DFT results

Within PBE+U, KMo2Mn2O10 (C2/m) is found to have a unit-cell edge length a of 10.12 angstrom, a b-axis length of 6.176 angstrom, a c-axis lattice parameter of 8.683 angstrom and a conventional unit-cell parameter β of 115.9 °.